Simulation summary

LAK ΔSCF on r2SCAN geometries run on amorphous Ga-Zn oxide (Ga:Zn = 1:2), Ga atom (neighbours O at 1.90, 1.91, 1.97 and 2.08 Å; H at 1.59 Å; nearest metal Ga at 2.90 Å; 1.59 Å from the defect) at an O vacancy holding two H (charge +2; as one H on metal and a hydroxyl; the missing O was bonded to 2 Ga and 1 Zn; nearest metals Ga at 1.9 Å, Ga at 1.9 Å, Ga at 2.9 Å, Zn at 3.0 Å and Zn at 3.3 Å) (remark: not checked against measurements; a learned potential made the glass; without the cell's charged background, about 0.2 eV higher per unit of positive charge) finished: core-level Ga 2p binding-energy shift (relative to its element's mean in the defect-free film) = 0.14 eV
DFT-r2SCAN run on ZrHfO4 (Pc), Si_Hf-V_O complex, polar orthorhombic phase, Hf and Zr in alternate (001) planes, charge +2, at a 3-fold site of O, C1 symmetry, local vibrational mode: the 2nd highest of 2 (remark: may lie within the host's longitudinal optical band) finished: share of the mode's kinetic energy (on the defect's Si) = 0.34, share of the mode's kinetic energy (on an O 1.68 Å from the defect's Si) = 0.24, share of the mode's kinetic energy (on an O 1.69 Å from the defect's Si) = 0.12, share of the mode's kinetic energy (on an O 1.70 Å from the defect's Si) = 0.07
rev-vdW-DF2//r2SCAN+rVV10 run on acetic acid adsorbed on fluorinated bixbyite In2O3(111), with 10.1 F per nm², non-dissociative adsorption, θ = 0.56 nm⁻² (remark: not checked against measurements; one of several forms of this termination) finished: adsorption energy (negative if bound) = -1.36 eV
DD-PBE0 on HSE06 geometries run on wurtzite AlN (P63mc), Si on Al's site next to interstitial N, charge -1, spin 1/2, about C1 symmetry, nucleus: N with 3 Al at 1.84 to 1.95 Å and 1 Si at 1.85 Å, 1.85 Å from the atom with the most spin (remark: this charge is never the stable one) finished: isotropic ¹⁴N hyperfine coupling a = 32.9 MHz, axial ¹⁴N hyperfine coupling b (A∥ = a + 2b) = 2.94 MHz, net spin on the atom (in its Voronoi cell) = 0.071 electrons